(H₃O)HSO₄ (sulfuric acid monohydrate) (P2₁/c, No. 14) was studied in r2SCAN+rVV10, where its mean Bader basin volume (H) equals 1.3 Å³, its mean Bader basin volume (S) equals 3.5 Å³ and its mean Bader basin volume (O) equals 16.5 Å³. ordered Hf₂Sn₀.₅Si₀.₅ (P4/mcc, No. 124) was studied in r2SCAN, where its states at the Fermi level equals 0.37 per eV per atom. CrVF₅ (C2/c, No. 15) was studied in r2SCAN + spin-orbit coupling, where its orbital moments (spins along [0.09 0 1], Cr) equals -0.035 μB, its orbital moments (spins along [0.09 0 1], V) equals -0.009 μB, its orbital moments (spins along b, Cr) equals -0.027 μB and its orbital moments (spins along b, V) equals -0.041 μB. C₁₅H₁₅N₃O₂S (P1̄, No. 2) was studied in HSE06, where its calculated least direct gap equals 3.28 eV and its calculated band gap with spin-orbit coupling equals 3.28 eV. Sc₂MnPd₅ (Pbam, No. 55) was studied in r2SCAN, where its nearest neighbours (Mn–Pd) equals 2.67 Å and its nearest neighbours (Sc–Pd) equals 2.75 Å. Within r2SCAN+U+rVV10, AcMn₂I₈ (C2/m, No. 12) is found to have an energy above hull of 156 meV/atom, a density of 4.39 g/cm³ and a formation energy with spin-orbit coupling of -0.964 eV/atom. Hf₄MnIr₂ (R3̄m, No. 166) was studied in r2SCAN, where its shear modulus equals 71.9 GPa, its Young's modulus equals 190 GPa, its Poisson ratio equals 0.32, its density equals 14.7 g/cm³, its hydrostatic bulk modulus equals 177 GPa and its universal anisotropy index equals 0.64. Within r2SCAN+rVV10, MgIn4SnSe8 (R3m) is found to have a shear modulus of 13.0 GPa, a Young's modulus of 36.1 GPa, a Poisson ratio of 0.39, a density of 5.44 g/cm³, a hydrostatic bulk modulus of 55.4 GPa and a universal anisotropy index of 2.8. Within r2SCAN+rVV10, ordered Sr₀.₅Ca₀.₅S (P4/mmm, No. 123) is found to have an electron density of states mass of 1.0 m_e, an effective density of conduction states at 300 K of 2.7e+19 per cm³, a distance to the next conduction band of 0.00 eV, a hole mass of 0.89 m_e, a hole density of states mass of 1.8 m_e and an effective density of valence states at 300 K of 6.2e+19 per cm³. Within r2SCAN shifted to the HSE06 gap, Li₈CeS₆ (R3̄, No. 148) is found to have a refractive index at long wavelengths of 2.17, an electronic permittivity of 4.69, a refractive index at 589 nm of 2.32, a birefringence at long wavelengths of 0.033, a birefringence at 589 nm of 0.045 and an onset of direct absorption at 1 per μm of 2.86 eV. Ca₄SbI₅ (C2/m, No. 12) was studied in r2SCAN+rVV10, where its hole mass (along b) equals 0.28 m_e, its hole mass (at 9° from c) equals 5.4 m_e and its hole mass (at 9° from the normal to the bc plane) equals 11 m_e. Within r2SCAN, Sc₃Au₂Zn₉ (Immm, No. 71) is found to have a colour CIELAB (L*) of 80, a colour CIELAB (a*) of 3, a colour CIELAB (b*) of 10 and a colour CIELAB (C*) of 10. ScNiZn3 (Pm-3m) was studied in r2SCAN, where its plasma frequency equals 3.03 eV, its rms Fermi velocity equals 3.26 ×10⁵ m/s and its resistivity times mean free path equals 19.1 ×10⁻¹⁶ Ω m². ordered CuTe₀.₂₅Se₀.₅S₀.₂₅ (I4̄, No. 82) was studied in r2SCAN, where its elastic constant (C11) equals 85.4 GPa, its elastic constant (C12) equals 73.4 GPa, its elastic constant (C13) equals 71.2 GPa, its elastic constant (C33) equals 90.0 GPa, its elastic constant (C44) equals 20.2 GPa and its elastic constant (C66) equals 22.4 GPa. Zr3NbFe8 (R3m) was studied in r2SCAN, where its shear modulus equals 87.2 GPa, its Young's modulus equals 217 GPa, its Poisson ratio equals 0.25, its density equals 7.71 g/cm³, its hydrostatic bulk modulus equals 143 GPa and its universal anisotropy index equals 0.07. Within r2SCAN, K2SeBr2F4 (I4/mmm) is found to have a volume of 21.7 Å³ per atom.